Calculations on an O atom (bonded to 2 In and 1 Ga; 3.90 Å from the defect) at an O vacancy holding one H (charge +1; as H on metal; the missing O was bonded to 1 In and 2 Zn; nearest metals Zn at 1.8 Å, In at 2.2 Å, Zn at 2.3 Å, In at 2.8 Å and Ga at 3.1 Å) in amorphous InGaZnO4 (cooled at 270 K/ps) with r²SCAN (remark: such values missed their lab check; a learned potential made the glass; includes a lasting rearrangement of the glass) yield a quadrupole coupling C_Q of ¹⁷O of 3.83 MHz and a field-gradient asymmetry η of 0.31.